Simulation summary

HSE06-D3(BJ) on r²SCAN+rVV10 geometries gives a bilayer of GaSe-type GaInSe2 (Se-Ga-In-Se from the bottom) on ZrSe2 in AbC AccA stacking (sites lettered from the bottom, anions in capitals, strained to a common lattice) (remark: not checked against measurements) an electrostatic potential jump from the vacuum below to the vacuum above of -269.2 mV.